Computed values

a-Hf0.7Si0.3Ox
functional: r²SCAN+rVV10
remark: a learned potential made the glass
c_v (harmonic, 100 K): 0.131 J/(g K)
c_v (harmonic, 150 K): 0.196 J/(g K)
c_v (harmonic, 200 K): 0.248 J/(g K)
c_v (harmonic, 250 K): 0.288 J/(g K)
c_v (harmonic, 300 K): 0.320 J/(g K)
c_v (harmonic, 400 K): 0.362 J/(g K)

amorphous hafnium aluminum silicon oxynitride (Hf0.41Al0.39Si0.2O0.81N0.663)
functional: r²SCAN+rVV10
remark: a learned potential made the glass
c_v (harmonic, 500 K): 0.466 J/(g K)
c_v (harmonic, 600 K): 0.489 J/(g K)